W2Se3Te (P-6m2) | HSEsol | theoretical direct gap Eg,dir 1.190 eV
RbReO4 (I41/a), +1% biaxial strain in the (100) plane | GW (G0W0@PBE) | theoretical direct gap Eg,dir 7.234 eV
Si2H2Cl4 (P2_1/c, monoclinic), +0.5% uniaxial strain along [001] | RS-DDH | theoretical direct gap Eg,dir 7.464 eV
LiBaCoH6 (F-43m) | HSE06 | theoretical direct gap Eg,dir 4.390 eV
ScGa3Al3Sb7 (R3m) | r2SCAN | theoretical direct gap Eg,dir 0.719 eV
TlGaTe2 (I4/mcm) | HSEsol | theoretical direct gap Eg,dir 0.650 eV
YLuAl2O6 (P-3m1, trigonal), -1% uniaxial strain along [1-100] | DD-r2SCANH | theoretical direct gap Eg,dir 6.942 eV
Ga2Al5P7 (R3m, rhombohedral), -1% uniaxial strain along [11-20] | HSE06 | theoretical direct gap Eg,dir 3.029 eV | E_strained − E_unstrained 1.001 meV atom⁻¹ | uniaxial tensile stress (negative in compression) -1.297 GPa
Ba4Zn2PNAs2 (Pm, monoclinic), -0.5% biaxial strain in the (001) plane | evGW0@PBEsol | theoretical direct gap Eg,dir 1.111 eV
Ga8Se5S3 (P3m1, trigonal), at 1 GPa | HSE06+D3 | theoretical direct gap Eg,dir 2.030 eV
K6AsBi (P-6m2), -0.5% biaxial strain in the (10-10) plane | TPSS | theoretical direct gap Eg,dir 0.213 eV
Pb7S3Se3Te (R3m, rhombohedral), +1% biaxial strain in the (0001) plane | MS-PBEl | theoretical direct gap Eg,dir 0.541 eV